Simulation summary

crystal & system & method & remark & change in apparent activation energy relative to the clean surface, both measured from the gas phase [eV] \\
\hline
CH$_3$CH(CH$_3$)OH* dissociation to CH$_3$CH(CH$_2$)OH* + H* on C$_6$H$_6$/Mo(110) with 1.7 C$_6$H$_6$ species/nm² & A = 1.75 nm² & RPBE//rev-vdW-DF2 & the clean surface's cell may differ in width & 0.60 \\
the reaction Rh(EtCp)(chd)* + O* → Rh(cyclo[CH2CHCHCHCHCH])(EtCp)* + OH* on Rh(111) precovered with 7.6 O per nm² & 1.57 nm² cell, chd: 1,3-cyclohexadiene & r2SCAN+rVV10//rev-vdW-DF2 & the same calculation in rev-vdW-DF2 missed its lab check on clean surfaces' barriers; the layer has a lower arrangement that the search missed; the search may have missed a lower arrangement of the layer; the slab's lower magnetic state isn't used; it binds differently on the clean surface; the clean surface's cell may differ in width & 0.73 \\
NiCl$_2$* + H* -> NiCl* + HCl* on Ni/Si-terminated NiSi(111), H precoverage 2.6 per nm² & A = 1.16 nm² & r2SCAN+rVV10//rev-vdW-DF2 & the same calculation in rev-vdW-DF2 missed its lab check on clean surfaces' barriers; the layer rearranges into a higher form than its reference, and a lower one may exist; the clean surface's value is doubtful; the barrier may be too low, as DFT didn't follow the whole path & 0.56 \\
reaction Ir(C2H4)2(Cp)* → Ir(C2H4)(Cp)* + C2H4* on Ir(111) precovered with 5.6 CO per nm² & A = 1.61 nm² & RPBE//rev-vdW-DF2 & DFT didn't follow the whole path; the clean surface's value is doubtful; it binds differently on the clean surface & 1.74 \\
the reaction Si3H8* → SiH3SiHSiH3* + H* on Co/Si-terminated CoSi(100) precovered with 3.4 CH2CHCH2 per nm² & 1.17 nm² cell & optB88-vdW//rev-vdW-DF2 & the same calculation in rev-vdW-DF2 missed its lab check on clean surfaces' barriers; the layer rearranges into a higher form than its reference, and a lower one may exist; the clean surface's value is doubtful & 1.86 \\
TiBr* → Ti* + Br* elementary step on the (110) facet of Al$_3$Ti (Al termination, 5.7 Al(CH$_3$)/nm² precoverage) & A = 1.4 nm² & r2SCAN+rVV10//rev-vdW-DF2 & the same calculation in rev-vdW-DF2 missed its lab check on clean surfaces' barriers; the layer has a lower arrangement that the search missed; the barrier may be too high, as the path starts above the reactants' lowest state; the saddle has no imaginary mode on a rigid slab; counts from the reactant's rearranged layer; the top may be too high, as its layer is in a higher form than the reactant's; the search may have missed a lower arrangement of the layer & -0.16 \\
reaction Ni(dmap)2* → Ni(CH3N(CH3)CH2C(CH3)O)(dmap)* + H* on Al/Ni-terminated NiAl(110) precovered with 7.3 CH3 per nm² & 1.64 nm² cell, dmap: 1-dimethylamino-2-propoxide & r2SCAN+rVV10//rev-vdW-DF2 & the same calculation in rev-vdW-DF2 missed its lab check on clean surfaces' barriers; it binds differently on the clean surface & 1.61 \\
reaction Ru(Me-amd)2(CO)2* → Ru(Me-amd)2(CO)* + CO* on Ru(0001) precovered with 23.9 B per nm² & 1.59 nm² cell, Me-amd: N,N'-dimethylacetamidinate & optB88-vdW//rev-vdW-DF2 & the same calculation in rev-vdW-DF2 missed its lab check on clean surfaces' barriers; the barrier may be too high, as the path starts above the reactants' lowest state; the surface itself rearranges; the search may have missed a lower arrangement of the layer; the clean surface was searched harder than the layer; it binds differently on the clean surface & 4.26 \\
the reaction SiH3N(CH3)2* → SiH2N(CH3)2* + H* on Si-terminated TaSi2(10-12) precovered with 11.8 Si per nm² & 1.53 nm² cell & optB88-vdW//rev-vdW-DF2 & the same calculation in rev-vdW-DF2 missed its lab check on clean surfaces' barriers; the saddle has no imaginary mode on a rigid slab; it binds differently on the clean surface & 0.99 \\
reaction H2* → 2 H* on Ni-terminated δ-Ni2Si(100) (axes b < a < c) precovered with 13.4 Si per nm² & A = 1.05 nm² & optB88-vdW//rev-vdW-DF2 & the same calculation in rev-vdW-DF2 missed its lab check on clean surfaces' barriers; it binds differently on the clean surface & 0.80 \\
MoOCl$_4$* ⟶ MoOCl$_3$* + Cl* on a 7.4 nm⁻² Cl-precovered, Si-terminated Mo$_3$Si(110) surface & A = 1.35 nm² & optB88-vdW//rev-vdW-DF2 & the same calculation in rev-vdW-DF2 missed its lab check on clean surfaces' barriers; the layer rearranges into a higher form than its reference, and a lower one may exist; only an estimate, as no saddle converged; it binds differently on the clean surface & 3.65 \\
elementary step Si$_2$H$_6$* → SiH$_3$SiH$_2$* + H* on the Si termination of tetragonal MoSi$_2$(112) at 6.5 nm⁻² Br precoverage & A = 1.24 nm² & r2SCAN+rVV10//rev-vdW-DF2 & the same calculation in rev-vdW-DF2 missed its lab check on clean surfaces' barriers; the layer has a lower arrangement that the search missed; the surface itself rearranges; it binds differently on the clean surface & 0.44 \\
reaction Cu(dmap)2* + H* → Cu(dmap)* + Hdmap* on Al-terminated θ-CuAl2(001) precovered with 16.4 H per nm² & 1.83 nm² cell, Hdmap: 1-dimethylamino-2-propanol, dmap: 1-dimethylamino-2-propoxide & optB88-vdW//rev-vdW-DF2 & the same calculation in rev-vdW-DF2 missed its lab check on clean surfaces' barriers; the barrier may be far too high, as the path may not begin at the reactant's lowest pose; the surface itself rearranges; the layer rearranges into a higher form than its reference, and a lower one may exist; may include a further rebuilding of the surface; the clean surface was searched harder than the layer; the clean surface's cell may differ in width; the clean surface's value is doubtful & 3.46 \\
SiHCl$_3$* → SiHCl$_2$* + Cl* step on CsCl-type RuSi(110) with Ru/Si termination and a CO precoverage of 6.2 nm⁻² & A = 0.97 nm² & optB88-vdW//rev-vdW-DF2 & the same calculation in rev-vdW-DF2 missed its lab check on clean surfaces' barriers; DFT didn't follow the whole path; the clean surface's value is doubtful & 0.53 \\
the reaction SiHCl3* → SiHCl2* + Cl* on Si-terminated NbSi2(10-12) precovered with 6.5 Br per nm² & 1.53 nm² cell & r2SCAN+rVV10//rev-vdW-DF2 & the same calculation in rev-vdW-DF2 missed its lab check on clean surfaces' barriers; the surface itself rearranges; the layer rearranges into a higher form than its reference, and a lower one may exist; the clean surface's value is doubtful; it binds differently on the clean surface & 3.01 \\
reaction Al(CH3)2Cl* → Al(CH3)2* + Cl* on Al-terminated γ-TiAl(110) precovered with 8.8 CH3 per nm² & A = 1.37 nm² & rev-vdW-DF2 & this method missed its lab check on clean surfaces' barriers; the layer has a lower arrangement that the search missed; the barrier may be too high, as the path starts above the reactants' lowest state; the saddle has no imaginary mode on a rigid slab; the surface itself rearranges; counts from the reactant's rearranged layer; the top may be too high, as its layer is in a higher form than the reactant's; the search may have missed a lower arrangement of the layer; may include a further rebuilding of the surface; the layer is metastable; it binds differently on the clean surface & 2.03 \\
RhCl(CO)$_2$* → Rh(CO)$_2$* + Cl* on Al/Rh-terminated RhAl(110) with 4.0 preadsorbed C$_2$H$_5$ per nm² & A = 1.01 nm² & rev-vdW-DF2 & this method missed its lab check on clean surfaces' barriers; the clean surface's value is doubtful & 0.26 \\
reaction SiH3Cl* → SiH3* + Cl* on Si-terminated C54-TiSi2(111) precovered with 3.9 (Cp) per nm² & A = 1.82 nm² & RPBE//rev-vdW-DF2 & the layer has a lower arrangement that the search missed; the surface itself rearranges; DFT didn't follow the whole path; the clean surface's value is doubtful; the clean surface's cell may differ in width; it binds differently on the clean surface & 1.10 \\
the reaction Ir(C2H4)* → Ir* + C2H4* on Al/Ir-terminated IrAl(110) precovered with 5.9 AlCl per nm² & 1.02 nm² cell & optB88-vdW//rev-vdW-DF2 & the same calculation in rev-vdW-DF2 missed its lab check on clean surfaces' barriers; the layer rearranges into a higher form than its reference, and a lower one may exist; only an estimate, as no saddle converged; the clean surface's value is doubtful & -0.83 \\
the reaction H2O* → OH* + H* on Si-terminated IrSi(011) (axes b < a < c) precovered with 5.1 OH per nm² & 1.57 nm² cell & rev-vdW-DF2 & this method missed its lab check on clean surfaces' barriers; it binds differently on the clean surface & 0.83 \\
SiH$_3$Cl* → SiH$_3$* + Cl* step on a RhSi(011) surface (MnP type, b < a < c) terminated by Si and precovered with 12.6 Si atoms per nm² & A = 1.58 nm² & RPBE//rev-vdW-DF2 & the search may have missed a lower arrangement of the layer; it binds differently on the clean surface; the clean surface's value is doubtful & 0.77 \\